The etch step (*Ge)SiF3 + HF(g) → *GeH + SiF4(g) (HF breaking the last Si-Ge back bond; once the site has reacted with 2 F2; Ge in place of two of the site's Si neighbours) on Si(100)-(2×1), with one F on each dimer atom (1.18 nm² cell) was studied in HSE06-D3(BJ)//r2SCAN+rVV10 (remark: r2SCAN+rVV10 missed its lab check on barriers; a barrierless path may exist; a higher saddle may lie on the way; a lower path may exist; other bonds change too; the saddle covers only a later part of the step), where its activation energy from the initial state equals 1.35 eV and its energy of the TS referenced to the separated reactants equals 0.56 eV.
Within rev-vdW-DF2//r2SCAN+rVV10, the reaction Hhfac → hfac* + H* (by O-H scission, opening one of the surface's Si-O bonds; Hhfac = hexafluoroacetylacetone (enol)) on methylated amorphous SiO2 with 2.8 × 10¹⁴ Si-CH3/cm² and 1.4 × 10¹⁴ OH/cm² (SiOCH model) (A = 1.45 nm² per cell) (remark: r2SCAN+rVV10 missed its lab check on barriers; one patch of a glass that a learned potential made; the slab may have a lower form) is found to have an ETS − EIS, with the adsorbed state as initial state (IS) of 1.73 eV and a transition-state energy referenced to the reactants at infinite separation of 0.99 eV.